First-principles data

Task: estimate the hybrid DFT (HSE06) result for Ge2BiSbTe5 in Cm (remark: doubtful: it includes the strain energy of another functional's geometry).
Answer: mixing enthalpy with respect to Cm Ge2Sb2Te5 and Cm Ge2Bi2Te5 1.140 meV per atom